Simulation summary

compound & symmetry & method & mean net atomic charge of Ag from Bader analysis [e] & mean net atomic charge of Ca from Bader analysis [e] & mean net atomic charge of Al from Bader analysis [e] & mean net atomic charge of F from Bader analysis [e] \\
\hline
CaAgAlF$_{6}$ & P$\bar{3}$1c & r2SCAN meta-GGA & 0.82 & 1.70 & 2.63 & -0.86 \\